First-principles data

ordered Rb0.5K0.25Na0.25AuSe0.5S0.5 [Imm2]; hybrid DFT (HSE06); ΔEf: -0.77 eV atom⁻¹
LaNiCuSi2 [I-4m2]; DFT (LDA); ΔEf: -0.67 eV atom⁻¹
Sc2N [P63mc]; vdW-DF-cx; ΔEf: -1.42 eV atom⁻¹
GeSi5C6 [Pmm2]; DFT (r2SCAN); ΔEf: -0.24 eV atom⁻¹
Cd5PbSe6 [C2/m]; DFT-PBEsol; ΔEf: -0.50 eV atom⁻¹
NiCu3In2 [P-3m1]; TM; ΔEf: -0.04 eV atom⁻¹
W2TiSi2C5 [R3m]; PET-MAD-S 1.6 (machine-learned potential); ΔEf: 0.10 eV atom⁻¹
Na2SrSbF [P4/mmm]; hybrid DFT (HSE06); ΔEf: -1.67 eV atom⁻¹
LiNi7 [Fm-3m]; DFT (r2SCAN); ΔEf: 0.00 eV atom⁻¹
CdTa2O6 [C2/m]; DFT (r2SCAN); ΔEf: -2.72 eV atom⁻¹
La2SeSO6Cl2 [Pm]; r²SCAN+D3(BJ)-ATM; ΔEf: -2.31 eV atom⁻¹
HfSn2S4Se2 [P-3m1]; HSE06+D3(BJ); ΔEf: -0.97 eV atom⁻¹
ScCuO2 [P-421m]; DFT-PBEsol; ΔEf: -2.20 eV atom⁻¹
ordered BaZr0.5Hf0.5O3 [P4/mmm]; MS0; ΔEf: -3.57 eV atom⁻¹
RbGeO6I [P312]; SevenNet-0 (machine-learned potential); ΔEf: -1.13 eV atom⁻¹
Zr3CuZn2 [P4mm]; DFT (LDA) (remark: doubtful: it relaxed to a cell whose proportions differ from the given one's by over 8%); ΔEf: -0.17 eV atom⁻¹
TlHPbF6 [P1]; DFT-PBEsol; ΔEf: -1.84 eV atom⁻¹
AlAs; DFT-PBEsol; ΔEf: -0.44 eV atom⁻¹ [expt.: formation enthalpy -27.8 kcal/mol (298 K)]
LuHfGe4 [Pm]; hybrid DFT (HSE06); ΔEf: -0.56 eV atom⁻¹
Lu2Si2Se7 [C2/m]; DFT (LDA) (remark: doubtful: it includes the strain energy of another functional's geometry); ΔEf: -0.81 eV atom⁻¹
CaFe2Si2N [I4/mmm]; MACE-MPA-0 (machine-learned potential); ΔEf: -0.60 eV atom⁻¹
SrRh3Zn2 [P6/mmm]; SevenNet-0 (machine-learned potential); ΔEf: -0.40 eV atom⁻¹
Sc2Si3 [Imm2]; DFT (LDA); ΔEf: -0.61 eV atom⁻¹
Mg4Zn2S4TeSe [Cm]; optB86b-vdW; ΔEf: -1.19 eV atom⁻¹